First-principles data

We ran LDA on neutral Si on the Ge site (site 1 of 2) in ZrGe₂Si₃N₈ in Cc, #9 (28-atom cell, from the pure elements) (remark: doubtful: it includes the strain energy of another functional's geometry) and found that its formation enthalpy is -2.32 eV.
When neutral interstitial H in BiAuPd₁₄ in P4/mmm, #123 (32-atom cell, from the pure elements) is calculated with AM05 (remark: doubtful: it includes the strain energy of another functional's geometry), the formation enthalpy is -0.38 eV.
When a neutral In vacancy defect (6-fold site) in Sn₂PdAu₃In₃ in P3m1, #156 (36-atom cell, from the pure elements) is calculated with r2SCAN (remark: doubtful), the formation enthalpy is 1.22 eV.
We ran HSE06 on neutral Te on the Sc site (site 1 of 2) in Sc₄C₂SbTe in P-6m2, #187 (32-atom cell, from the pure elements) (remark: doubtful: it includes the strain energy of another functional's geometry) and found that its formation enthalpy is 4.70 eV.
We ran PET-OMat-S (machine-learned potential) on a neutral Sr vacancy in SrMg6Sn2 in P4/mmm (36-atom cell, from the pure elements) and found that its formation enthalpy is 2.47 eV.
We ran r2SCAN on a neutral Al vacancy defect in Al₂SnO₄ in Ama2, #40 (42-atom cell, from the pure elements) and found that its formation enthalpy is 9.42 eV.
We ran HSE06 on neutral Y on the Zn site in ZnY₄N₃ in P6₃/mmc, #194 (48-atom cell, from the pure elements) (remark: doubtful: it includes the strain energy of another functional's geometry) and found that its formation enthalpy is 1.32 eV.
We ran PBEsol on a neutral C vacancy defect (site 2 of 2) in Si₅C₃ in I-42m, #121 (40-atom cell, C-rich) and found that its formation enthalpy is -0.36 eV.
When neutral interstitial C in MnTe₂ in Cmcm, #63 (24-atom cell, Mn-rich) is calculated with r2SCAN+rVV10 (remark: doubtful: it includes the strain energy of another functional's geometry), the formation enthalpy is 3.25 eV.
When a neutral C interstitial in IrRh in R-3m (32-atom cell, Rh-rich) is calculated with r2SCAN (remark: doubtful), the formation enthalpy is 1.69 eV.
When a neutral Al vacancy in TiCu3Al2 in P63/mmc (48-atom cell, from the pure elements) is calculated with r2SCAN, the formation enthalpy is 1.75 eV.
When the neutral Cd self-interstitial in Cd₂Mg₂Se₃Te in Cm, #8 (32-atom cell, from the pure elements) is calculated with HSE06, the formation enthalpy is 2.51 eV.
When a neutral O vacancy defect (site 2 of 2) in ZnCa₂O₃ in Immm, #71 (30-atom cell, from the pure elements) is calculated with r2SCAN+D3(BJ), the formation enthalpy is 5.91 eV.
When a neutral Ti-on-Sn antisite in Zr2TiSn in P4/mmm (32-atom cell, from the pure elements) is calculated with PET-OMAD-S (machine-learned potential), the formation enthalpy is 1.85 eV.
When a neutral H interstitial in Zr4GeSi in P4/mcc (24-atom cell, from the pure elements) is calculated with LDA (remark: doubtful: it includes the strain energy of another functional's geometry), the formation enthalpy is -1.39 eV.
We ran r2SCAN on neutral S on the Se site (site 3 of 4) in a sheet of Sn₃GeS₄Se₄ (36-atom cell, from the pure elements) and found that its formation enthalpy is -0.17 eV.
We ran SevenNet-l3i5 (machine-learned potential) on neutral interstitial H in AlCuNb in I4mm, #107 (27-atom cell, from the pure elements) and found that its formation enthalpy is -0.19 eV.
We ran LDA on neutral Ti on the W site in WNbTiN₃ in P3m1, #156 (24-atom cell, from the pure elements) (remark: doubtful: it includes the strain energy of another functional's geometry) and found that its formation enthalpy is -2.82 eV.
We ran PBEsol on a neutral Pt vacancy defect (site 1 of 3) in GaZn₃Pt₄Ca₂ in P-4m2, #115 (30-atom cell, from the pure elements) and found that its formation enthalpy is 1.62 eV.
When neutral Al on the Cu site in Al₂Cu₃Y in P6/mmm, #191 (54-atom cell, from the pure elements) is calculated with HSE06 (remark: doubtful: it includes the strain energy of another functional's geometry), the formation enthalpy is -0.27 eV.
We ran PBEsol on a neutral Ag vacancy defect in Al₄Cu₂Ag in R-3m, #166 (28-atom cell, from the pure elements) and found that its formation enthalpy is 1.02 eV.
We ran PBEsol on neutral Pt on the Sc site in ZnPt₂Sc in I-4m2, #119 (36-atom cell, from the pure elements) and found that its formation enthalpy is 3.03 eV.
We ran PBEsol on neutral Ge on the Mg site in MgYbGe in Pnma, #62 (24-atom cell, from the pure elements) and found that its formation enthalpy is 0.43 eV.
We ran HSE06 on a neutral Br-on-Pb antisite in BaPbHgO2Br2 in Cm (28-atom cell, from the pure elements) and found that its formation enthalpy is 4.34 eV.
When a neutral Hf vacancy defect (site 3 of 3) in VZr₂Hf₃N₆ in P4mm, #99 (48-atom cell, from the pure elements) is calculated with PBEsol (remark: not the ground state), the formation enthalpy is 3.42 eV.
We ran r2SCAN on a neutral S vacancy defect in gunningite (H₂ZnSO₅) (36-atom cell, from the pure elements) and found that its formation enthalpy is 13.90 eV.
We ran HSE06 on a neutral Mo vacancy defect (site 2 of 3) in Mo₃WSe₅Te₃ in Pm, #6 (24-atom cell, from the pure elements) (remark: doubtful: it includes the strain energy of another functional's geometry) and found that its formation enthalpy is 4.42 eV.
When a neutral Zn vacancy defect in ZnK₂Cs₂Sb₂ in R-3m, #166 (28-atom cell, from the pure elements) is calculated with HSE06 (remark: doubtful: it includes the strain energy of another functional's geometry), the formation enthalpy is 1.26 eV.
When neutral Au on the Al site in Al₃CuAu₂Hf₃ in P31m, #157 (27-atom cell, from the pure elements) is calculated with r2SCAN-L (remark: doubtful: it includes the strain energy of another functional's geometry), the formation enthalpy is 0.01 eV.
We ran r2SCAN on the neutral Co self-interstitial in Co₉Se₈ in I4/mmm, #139 (34-atom cell, Co-rich) (remark: doubtful: it includes the strain energy of another functional's geometry) and found that its formation enthalpy is 1.25 eV.
We ran SCAN+rVV10 on a neutral Al vacancy (site 1 of 2) in Ti2TaRu6Al3 in P-3m1 (36-atom cell, from the pure elements) (remark: doubtful: it includes the strain energy of another functional's geometry) and found that its formation enthalpy is 5.95 eV.
We ran HSE06 on a neutral Zn vacancy defect (4-fold site) in AlZn₃Pt₄Sr₂ in P-4m2, #115 (40-atom cell, from the pure elements) (remark: doubtful: it includes the strain energy of another functional's geometry) and found that its formation enthalpy is 1.44 eV.